First-principles data

compound & system & method & remark & result \\
\hline
Zn(0001) on C(110) (diamond structure) & - & r2SCAN+rVV10 with HSE06 band edges & - & electron barrier 4.09 eV \\
rhombohedral Ba3Nb2O8(0001)/rhombohedral YOF(0001) & - & r2SCAN+rVV10 with HSE06 band edges & - & valence offset (film less substrate) 2.01 eV; conduction offset (film less substrate) 1.54 eV \\
film of monoclinic MoO2(010) on cubic InSb(100) & - & r2SCAN+rVV10 & this method failed a lab check: work of separation & work of separation 0.56 J/m² \\
tetragonal Ba2SnO4(001)/rock-salt NiO(100) & - & r2SCAN+rVV10 with HSE06 band edges & - & valence offset (film less substrate) -0.86 eV; conduction offset (film less substrate) -1.06 eV \\
Sb in place of Si at the interface of TiC(111) on 4H-SiC(000-1) & 0.76×10¹⁴ per cm² & r²SCAN & a nearly equal site gives another shift; the Fermi level reaches a band edge; an idealized interface; this method failed its lab check on Si and Ge & shift of the electron barrier (doped less clean) -0.45 eV \\
crystalline W3TiN4 on a ZrO2 substrate, with 4.5 interfacial O atoms per nm² & - & r²SCAN & a learned potential made the glass & work function of the parted electrode 6.025 eV \\
H as an interstitial at the interface of Si0.5Ge0.5 on Si(001) & 1.69×10¹⁴ per cm² & r²SCAN & the alloy is an ordered stand-in & energy relative to the main interface site (as an interstitial, in the interior of Si) 0.00 eV; energy relative to the main interface site (as an interstitial, in the interface) 0.00 eV; energy relative to the main interface site (as an interstitial, in the interior of Si0.5Ge0.5) 0.10 eV \\
interfacial C_Si in the graded model of SiO2 on Si(110) & at a coverage of 1.59 × 10¹⁴ atoms cm⁻² & r²SCAN & energies inside the oxide are probably several eV too high; an idealized interface; this method failed its lab check & energy relative to the main interface site (in place of Si, in the interior of Si) 0.46 eV; energy relative to the main interface site (in place of Si, in the fifth atomic layer of Si) 0.39 eV; energy relative to the main interface site (in place of Si, in the second atomic layer of Si) 0.00 eV; energy relative to the main interface site (in place of Si, in the first atomic layer of Si) 1.89 eV; energy relative to the main interface site (in place of Si, in the interior of SiO2) 5.65 eV; energy relative to the main interface site (in place of O, in the interior of SiO2) 3.53 eV \\
Cd(0001)/AlF3(10−10) interface & - & r2SCAN+rVV10 & - & spacing 2.70 Å \\
tetragonal LaOF(100)/ferroelectric orthorhombic HfO2(110) & - & r2SCAN+rVV10 with HSE06 band edges & - & valence offset (film less substrate) -0.20 eV; conduction offset (film less substrate) 0.15 eV \\
F-43m ScPtSb(100) on Pnma PbCl2(100) & - & r2SCAN+rVV10 with HSE06 band edges & - & valence offset (film less substrate) 3.48 eV \\
cubic Pd13Te3(100)/monoclinic As2Se3(010) stack & - & r2SCAN+rVV10 with HSE06 band edges & this method failed a lab check: a barrier's change between two metals on one substrate & electron barrier 1.08 eV; hole barrier 0.88 eV \\